HSE06+D3 predicts that SeTe2 (P1, triclinic) (-0.5% biaxial strain parallel to (001)) has a calculated direct band gap of 1.195 eV, an elastic strain energy of 0.325 meV per atom and an average in-plane stress (tensile positive) of -0.272 GPa. DD-r²SCANH gives MgCN2 (I-42d, tetragonal) a calculated direct band gap of 7.516 eV.